Relaxed structures from a DFT study of Ge on In's site at the In core of the perfect 60° dislocation in InP (F-43m)

They can include metastable forms and reference structures, such as a clean host or a free molecule. Learned potentials proposed many of the starting structures, and made any amorphous part.

The defect in the dipole's cell (GeIn287P288, net moment 1 μB), relaxed in r2SCAN:
576
Lattice="19.6787 -20.5315 -0.9592 23.5939 20.5315 0.4259 0 0 16.707" pbc="T T T"
P 25.803 -0.46 -0.311
P 23.936 -3.843 -0.058
In 19.051 -2.975 -0.066
P 16.71 -3.884 0.039
In 26.347 -2.985 -0.048
P 21.713 -7.254 0.124
P 29.089 -7.187 0.14
In 24.119 -6.404 0.092
P 31.568 -3.568 0.102
P 21.523 -17.531 0.204
In 23.981 -16.657 0.199
P 24.141 -14.09 0.221
In 26.587 -13.256 0.228
P 26.644 -10.669 0.192
In 21.781 -9.814 0.199
In 29.079 -9.801 0.218
In 16.906 -6.421 0.206
In 31.516 -6.226 0.194
P 11.418 -0.634 0.236
In 16.833 -16.671 0.261
P 16.954 -14.121 0.333
In 19.351 -13.236 0.261
P 19.381 -10.682 0.259
In 14.622 -9.854 0.396
P 14.551 -7.325 0.407
In 34.175 -2.879 0.431
P 12.244 -10.725 0.535
In 12.062 -3.087 0.452
In 9.827 -6.619 0.64
P 42.156 -0.469 0.562
In 37.519 0.458 0.615
P 7.412 -7.338 0.765
P 9.802 -4.131 0.799
P 35.019 -0.347 0.771
P 38.026 2.97 0.751
In 5.356 -2.936 0.928
In 33.443 4.014 0.949
In 35.856 7.292 0.886
P 33.451 6.524 1.023
P 6.037 -0.449 1.136
In 1.331 0.468 1.094
In 31.018 10.678 1.107
In 8.571 0.383 1.162
P 9.214 2.898 1.192
P 31.119 3.096 1.201
In 28.649 7.365 1.185
P 28.615 9.886 1.21
In 11.796 3.607 1.279
P 11.774 6.255 1.256
P 26.309 6.415 1.317
In 14.188 7.211 1.323
P 14.207 9.829 1.258
P 21.484 9.814 1.344
In 16.643 10.674 1.322
In 23.883 10.693 1.312
P 16.726 13.26 1.318
P 23.949 13.25 1.343
In 26.343 14.153 1.298
P 16.857 2.956 1.447
In 26.455 3.867 1.393
P 19.113 6.393 1.386
In 21.518 7.252 1.378
In 19.174 14.091 1.361
P 19.407 16.654 1.419
P 26.541 16.702 1.39
In 21.866 17.545 1.43
P 14.922 -0.557 1.467
P 24.107 2.96 1.484
In 19.263 3.826 1.48
In 17.262 0.404 1.635
P 22.154 -0.466 1.724
In 24.515 0.426 1.717
P 29.436 -0.397 1.775
P 20.279 -3.853 2.042
In 22.661 -2.991 2.004
P 27.678 -3.797 2.076
In 15.501 -3.006 2.109
In 30.117 -2.887 2.132
P 25.375 -7.242 2.193
In 20.484 -6.404 2.206
In 27.796 -6.375 2.211
P 17.95 -17.567 2.343
In 20.369 -16.657 2.3
P 20.528 -14.099 2.343
In 22.946 -13.231 2.311
P 22.993 -10.665 2.289
P 30.277 -10.723 2.319
In 25.415 -9.816 2.273
P 18.106 -7.283 2.294
P 32.728 -7.159 2.306
In 15.793 -13.254 2.432
In 18.183 -9.83 2.351
In 35.201 -6.394 2.442
P 15.801 -10.713 2.471
In 13.363 -6.482 2.509
P 13.222 -3.962 2.519
P 35.403 -3.815 2.484
In 31.47 0.895 2.491
In 11.051 -9.912 2.638
In 37.923 -2.997 2.553
P 11.016 -7.405 2.71
P 38.62 -0.498 2.667
In 41.059 0.434 2.661
Ge 34.108 0.701 2.73
In 6.286 -6.446 2.872
In 8.774 -3.178 2.916
In 36.964 3.883 2.86
P 6.372 -3.911 2.998
P 34.57 3.009 2.99
P 36.995 6.412 2.959
In 32.251 7.368 3.107
P 2.445 -0.426 3.186
In 4.918 0.462 3.222
P 5.481 2.992 3.247
In 29.904 4.101 3.213
P 32.222 9.88 3.179
P 9.522 -0.735 3.282
In 7.992 3.796 3.276
P 8.106 6.382 3.281
P 29.848 6.6 3.268
In 10.57 7.187 3.332
In 13.003 10.746 3.332
In 27.443 10.727 3.316
In 13.558 0.256 3.431
P 13.139 2.84 3.39
P 15.451 6.372 3.428
In 25.114 7.279 3.408
P 17.859 9.816 3.42
P 25.067 9.829 3.394
In 20.282 10.666 3.434
P 20.363 13.233 3.448
P 27.48 13.265 3.374
In 22.781 14.112 3.441
P 27.658 2.988 3.473
In 15.554 3.783 3.504
P 22.734 6.395 3.47
In 17.873 7.237 3.466
P 23.009 16.67 3.513
In 25.431 17.591 3.491
P 20.515 2.968 3.588
In 22.896 3.839 3.561
P 18.542 -0.458 3.766
P 25.727 -0.481 3.837
In 20.915 0.424 3.782
In 28.053 0.451 3.77
P 23.927 -3.852 4.118
In 19.051 -2.975 4.111
In 26.336 -2.992 4.129
P 16.71 -3.883 4.216
P 21.709 -7.259 4.3
P 29.09 -7.185 4.316
In 24.114 -6.411 4.269
P 31.572 -3.557 4.269
P 21.521 -17.534 4.385
In 16.822 -16.675 4.439
In 23.98 -16.658 4.379
P 24.14 -14.091 4.399
In 26.587 -13.256 4.405
In 19.347 -13.239 4.435
P 19.377 -10.685 4.435
P 26.644 -10.669 4.369
In 21.777 -9.818 4.375
In 29.079 -9.799 4.394
In 16.907 -6.421 4.383
In 31.516 -6.216 4.371
P 11.419 -0.633 4.413
P 16.951 -14.125 4.51
In 34.188 -2.852 4.522
In 14.623 -9.853 4.571
P 14.552 -7.324 4.583
In 12.062 -3.086 4.629
P 35.008 -0.336 4.634
P 12.245 -10.72 4.708
In 37.504 0.451 4.726
In 9.827 -6.619 4.817
P 42.144 -0.467 4.758
P 7.412 -7.337 4.943
P 38.017 2.961 4.943
P 9.803 -4.131 4.976
In 5.357 -2.936 5.106
In 33.434 4.025 5.117
In 35.857 7.297 5.063
P 33.45 6.537 5.158
P 6.038 -0.45 5.316
In 8.572 0.384 5.34
In 1.324 0.466 5.282
P 31.04 3.294 5.314
In 31.018 10.678 5.285
P 9.215 2.898 5.37
P 11.775 6.256 5.434
In 28.65 7.365 5.384
P 14.208 9.83 5.436
P 28.615 9.887 5.397
In 11.797 3.607 5.457
In 26.456 3.871 5.544
P 26.309 6.418 5.494
In 14.189 7.212 5.5
P 21.486 9.813 5.522
In 16.643 10.679 5.503
In 23.885 10.691 5.49
P 23.951 13.248 5.522
P 16.724 13.266 5.498
In 19.173 14.093 5.539
In 26.345 14.152 5.476
P 14.922 -0.557 5.645
In 31.419 0.809 5.635
P 16.857 2.956 5.625
P 19.115 6.392 5.565
In 21.52 7.251 5.555
P 19.402 16.656 5.604
P 26.543 16.701 5.569
In 21.862 17.545 5.609
P 24.11 2.96 5.662
In 19.264 3.826 5.658
In 17.263 0.404 5.812
P 22.159 -0.462 5.908
P 29.272 -0.421 5.911
In 24.525 0.426 5.906
P 20.28 -3.851 6.22
P 27.674 -3.806 6.25
In 22.661 -2.989 6.182
In 15.501 -3.006 6.286
In 30.106 -2.867 6.291
In 25.412 -9.82 6.45
P 25.371 -7.247 6.369
In 20.486 -6.401 6.383
In 27.792 -6.38 6.387
P 17.936 -17.573 6.519
In 20.357 -16.66 6.476
P 20.522 -14.102 6.518
In 22.941 -13.234 6.487
P 22.99 -10.668 6.465
P 30.279 -10.72 6.495
In 18.188 -9.825 6.529
P 18.108 -7.278 6.471
P 32.729 -7.151 6.48
In 15.801 -13.24 6.61
P 15.806 -10.702 6.648
In 35.192 -6.349 6.606
P 35.369 -3.753 6.64
In 13.362 -6.483 6.685
P 13.222 -3.963 6.695
In 37.9 -2.984 6.727
In 11.05 -9.915 6.814
P 38.53 -0.475 6.84
In 40.996 0.433 6.839
In 33.902 0.658 6.826
P 11.016 -7.408 6.886
In 36.927 3.909 7.038
In 6.287 -6.446 7.05
In 8.775 -3.178 7.094
P 37.009 6.436 7.134
P 6.373 -3.911 7.176
P 34.544 3.112 7.169
In 32.261 7.349 7.273
P 32.225 9.866 7.349
P 2.446 -0.431 7.367
In 4.918 0.46 7.401
P 5.481 2.991 7.425
In 29.896 4.067 7.436
P 9.524 -0.735 7.459
In 7.992 3.796 7.454
P 8.106 6.382 7.458
P 29.859 6.578 7.461
In 10.571 7.189 7.508
In 27.443 10.732 7.499
In 13.005 10.753 7.507
In 13.559 0.257 7.609
P 13.14 2.841 7.568
P 15.453 6.372 7.605
P 22.735 6.396 7.649
In 17.875 7.239 7.644
In 25.115 7.277 7.587
P 17.861 9.817 7.597
P 25.068 9.829 7.573
In 20.283 10.668 7.611
P 20.362 13.234 7.627
P 27.48 13.268 7.554
In 22.781 14.111 7.619
P 27.632 3.018 7.658
In 15.556 3.783 7.682
In 22.899 3.841 7.737
P 23.007 16.668 7.692
In 25.43 17.587 7.67
P 20.518 2.97 7.767
P 18.542 -0.457 7.944
P 25.765 -0.461 8.028
In 20.914 0.425 7.961
In 28.089 0.514 7.958
P 23.933 -3.845 8.295
In 19.051 -2.974 8.288
In 26.342 -2.98 8.3
In 24.117 -6.406 8.445
P 16.711 -3.881 8.393
P 31.564 -3.562 8.439
P 26.643 -10.671 8.545
P 21.712 -7.256 8.477
P 29.088 -7.189 8.492
In 31.51 -6.216 8.544
P 21.515 -17.535 8.559
In 16.801 -16.682 8.612
In 23.975 -16.659 8.554
P 24.138 -14.092 8.575
In 26.585 -13.258 8.581
In 19.344 -13.241 8.612
P 19.379 -10.686 8.612
In 21.778 -9.816 8.552
In 29.077 -9.802 8.57
In 16.908 -6.419 8.56
P 11.42 -0.634 8.591
P 16.949 -14.129 8.686
In 14.624 -9.849 8.749
In 34.181 -2.865 8.742
P 14.552 -7.321 8.76
In 12.063 -3.087 8.806
P 12.247 -10.716 8.886
P 42.122 -0.464 8.921
P 34.917 -0.372 8.928
In 37.408 0.444 8.926
In 9.829 -6.62 8.993
P 7.415 -7.342 9.117
P 37.993 2.953 9.108
P 9.804 -4.132 9.152
In 35.858 7.3 9.238
In 5.357 -2.939 9.285
In 33.455 4.049 9.282
P 33.446 6.557 9.35
P 6.038 -0.452 9.494
In 8.572 0.383 9.517
In 1.307 0.466 9.45
P 9.215 2.898 9.547
P 31.091 3.208 9.486
In 31.024 10.672 9.457
In 11.797 3.608 9.633
P 11.775 6.257 9.61
In 28.657 7.368 9.562
P 14.207 9.834 9.61
P 28.619 9.888 9.577
In 26.444 3.88 9.743
P 19.116 6.395 9.744
P 26.312 6.426 9.677
In 14.189 7.215 9.675
In 21.522 7.252 9.735
P 21.486 9.814 9.701
In 16.639 10.693 9.672
In 23.886 10.69 9.669
P 23.95 13.248 9.701
P 16.714 13.284 9.662
In 19.167 14.101 9.713
In 26.346 14.149 9.658
P 26.542 16.698 9.748
P 14.925 -0.555 9.822
P 16.86 2.958 9.803
P 24.105 2.96 9.844
In 19.267 3.828 9.837
P 19.391 16.665 9.773
In 21.853 17.547 9.783
In 17.266 0.406 9.991
P 22.161 -0.462 10.086
P 29.311 -0.419 10.087
In 24.526 0.427 10.079
P 20.282 -3.849 10.397
P 27.677 -3.802 10.425
In 22.663 -2.988 10.358
In 31.404 0.866 10.374
P 25.373 -7.244 10.545
In 15.502 -3.005 10.463
In 30.117 -2.891 10.472
P 22.991 -10.667 10.642
In 25.413 -9.818 10.626
P 18.11 -7.276 10.648
In 20.488 -6.4 10.559
In 27.795 -6.379 10.562
P 17.931 -17.571 10.691
In 20.353 -16.66 10.65
P 20.523 -14.102 10.694
In 22.941 -13.233 10.663
P 30.277 -10.722 10.672
In 18.19 -9.822 10.705
P 32.726 -7.154 10.655
In 15.806 -13.235 10.786
P 15.809 -10.698 10.825
In 35.195 -6.371 10.795
P 35.378 -3.789 10.837
In 13.363 -6.481 10.863
P 13.223 -3.961 10.873
In 37.897 -2.984 10.906
In 11.052 -9.912 10.991
P 38.53 -0.473 11.007
In 40.992 0.434 11.01
P 11.017 -7.405 11.064
In 34.033 0.672 11.144
In 6.29 -6.454 11.227
In 36.95 3.919 11.214
In 8.775 -3.18 11.27
P 37.014 6.445 11.312
P 6.375 -3.918 11.352
P 34.562 3.151 11.354
P 2.436 -0.426 11.536
In 32.264 7.364 11.46
P 32.224 9.877 11.532
P 9.524 -0.737 11.635
In 4.91 0.461 11.574
P 5.479 2.991 11.6
In 7.99 3.796 11.629
In 29.922 4.058 11.588
P 8.105 6.382 11.634
P 29.87 6.564 11.633
P 13.139 2.841 11.744
In 10.57 7.188 11.685
In 27.45 10.722 11.684
In 13.002 10.751 11.684
P 27.483 13.26 11.734
In 13.557 0.257 11.784
P 27.651 3.013 11.835
P 15.451 6.375 11.781
P 22.739 6.396 11.828
In 17.871 7.246 11.818
In 25.119 7.279 11.77
P 17.854 9.828 11.77
P 25.07 9.829 11.753
In 20.278 10.673 11.786
P 20.356 13.24 11.8
In 22.776 14.114 11.794
In 25.425 17.591 11.843
P 20.521 2.97 11.946
In 15.554 3.785 11.857
In 22.902 3.84 11.922
P 23.002 16.672 11.865
P 18.548 -0.454 12.123
In 20.923 0.426 12.143
In 28.079 0.501 12.143
P 25.762 -0.47 12.205
P 23.934 -3.846 12.472
In 19.053 -2.973 12.465
In 26.346 -2.988 12.48
In 24.118 -6.406 12.622
P 16.712 -3.88 12.57
P 31.573 -3.565 12.624
P 21.515 -17.533 12.732
In 23.975 -16.659 12.729
P 26.643 -10.67 12.722
In 21.78 -9.815 12.729
In 29.078 -9.802 12.747
P 21.713 -7.255 12.654
P 29.09 -7.188 12.668
In 16.909 -6.418 12.736
In 31.515 -6.221 12.722
In 16.813 -16.678 12.791
P 24.138 -14.091 12.751
In 26.585 -13.257 12.758
In 19.348 -13.239 12.789
P 19.381 -10.684 12.789
P 11.419 -0.634 12.767
P 16.953 -14.126 12.863
In 14.625 -9.848 12.925
P 14.553 -7.32 12.937
In 34.197 -2.883 12.929
In 12.062 -3.087 12.983
P 12.247 -10.716 13.064
P 42.12 -0.461 13.095
In 37.471 0.44 13.123
In 9.828 -6.622 13.172
P 35.004 -0.409 13.21
P 7.415 -7.347 13.299
P 9.803 -4.134 13.33
P 38.008 2.958 13.289
In 35.859 7.301 13.415
In 5.357 -2.938 13.457
In 33.454 4.054 13.467
P 33.446 6.56 13.535
In 1.307 0.467 13.626
In 31.024 10.667 13.644
P 6.038 -0.451 13.665
In 8.572 0.383 13.691
P 9.214 2.897 13.722
P 31.098 3.18 13.66
In 28.674 7.333 13.75
In 11.796 3.608 13.809
P 11.774 6.256 13.786
P 14.207 9.833 13.787
P 28.625 9.861 13.758
In 23.882 10.693 13.843
In 26.343 14.155 13.827
In 26.467 3.873 13.927
P 19.112 6.395 13.914
P 26.319 6.418 13.856
In 14.188 7.214 13.852
In 21.517 7.253 13.908
P 21.483 9.816 13.873
In 16.64 10.69 13.856
P 16.715 13.28 13.854
P 23.949 13.25 13.873
In 19.167 14.101 13.891
P 26.541 16.703 13.919
P 14.921 -0.557 13.997
P 16.856 2.957 13.978
P 24.122 2.96 14.023
In 19.262 3.828 14.01
P 19.391 16.665 13.952
In 21.853 17.549 13.96
In 17.261 0.404 14.165
P 22.178 -0.457 14.267
P 29.327 -0.421 14.27
In 24.549 0.428 14.271
In 22.666 -2.986 14.535
P 20.284 -3.847 14.573
P 27.68 -3.804 14.605
In 15.5 -3.007 14.64
In 31.438 0.836 14.564
P 25.374 -7.243 14.723
In 20.49 -6.398 14.736
In 27.796 -6.38 14.74
In 30.12 -2.894 14.652
In 20.363 -16.658 14.828
In 22.943 -13.231 14.841
P 22.992 -10.666 14.819
P 30.278 -10.721 14.849
In 25.414 -9.817 14.803
P 18.111 -7.274 14.825
P 32.729 -7.155 14.835
P 17.943 -17.57 14.869
P 20.525 -14.1 14.873
In 18.192 -9.82 14.881
In 15.81 -13.233 14.961
P 15.81 -10.696 15.002
In 13.361 -6.485 15.04
In 35.195 -6.365 14.987
P 13.221 -3.964 15.05
P 35.378 -3.772 15.045
In 37.907 -2.988 15.09
In 11.05 -9.918 15.17
P 11.015 -7.411 15.242
P 38.557 -0.481 15.211
In 41.017 0.434 15.199
In 6.287 -6.447 15.401
In 8.774 -3.178 15.446
In 34.056 0.685 15.358
In 36.958 3.926 15.387
P 6.372 -3.912 15.528
P 34.57 3.161 15.537
P 37.018 6.449 15.489
P 2.446 -0.427 15.706
In 4.917 0.461 15.747
In 32.268 7.343 15.654
P 32.224 9.859 15.717
P 9.522 -0.736 15.811
P 5.481 2.992 15.775
In 7.992 3.796 15.805
In 29.957 3.994 15.806
P 8.106 6.383 15.811
P 29.883 6.514 15.825
In 27.441 10.733 15.843
P 13.138 2.84 15.921
In 10.57 7.188 15.862
In 25.112 7.278 15.941
P 17.859 9.816 15.945
P 25.066 9.829 15.925
In 13.005 10.749 15.861
P 27.479 13.268 15.903
In 13.557 0.256 15.961
P 27.665 2.997 16.024
In 15.553 3.783 16.034
P 15.45 6.372 15.957
P 22.732 6.397 15.999
In 17.872 7.238 15.994
In 20.28 10.669 15.962
P 20.361 13.235 15.975
In 22.779 14.114 15.969
P 23.008 16.671 16.038
In 25.43 17.591 16.019
P 20.516 2.97 16.117
In 22.897 3.842 16.091
P 18.54 -0.458 16.295
In 20.911 0.425 16.31
In 28.14 0.494 16.361
